Calculated properties

PET-OMat-S (machine-learned potential) gives K5Cl3Br2 (Immm) a formation energy of -2.01 eV per atom.

rev-vdW-DF2 gives As substituting for Se in PbSe (Cmcm) (1 in 12) a lattice constant a of 4.259 Å, a lattice constant b of 12.01 Å, a lattice constant c of 4.458 Å, a mean distance from the doped site to its 5 nearest neighbours of 3.003 Å and a change in volume per atom of -0.757 %.

SevenNet-0 (machine-learned potential) gives the (001) rocksalt KI surface (7.0-Å-thick slab) a surface energy of 0.06 J/m². When the (001) surface of KI (Fm-3m) is measured, the surface energy is 0.139 J/m² ((001) face, extrapolated to 0 K, cleavage or contact angle).

PBE gives a free-standing 2D crystal of NbW3S5Se3 (Cm) (layer number N = 1) a density of states within about 0.2 eV of the Fermi level of 0.441 states/eV per atom.

PBEsol gives NbMoN2 (P-6m2) a volume of 10.3 Å³ per atom.

PBEsol gives the (10-10) delafossite CuInO2 surface (5.7-Å-thick slab) a surface energy of 1.34 J/m².

PBEsol gives the (010) ordered Sc0.8Al0.2N surface (Immm) (8.9-Å-thick slab) an ionization potential of 3.70 eV.

r²SCAN+rVV10 gives a (100) slab of Ni-Ag-Cu compound NiAgCu2 (I-4m2) (7.4-Å-thick slab) a work function of 4.63 eV.